Simulation summary

* TiCpCl3 adsorbed on Si-terminated C54-TiSi2(111) precovered with 8.8 Cl per nm², 1.36 nm² cell: rev-vdW-DF2 (remark: the surface itself rearranges; the layer rearranges into a lower form than its reference; the search may have missed a lower arrangement of the layer; may include a further rebuilding of the surface) longest Ti-C bond length within the adsorbate 2.38 Å, C-C bond length within the adsorbate 1.42 Å, longest Ti-Cl bond length within the adsorbate 2.24 Å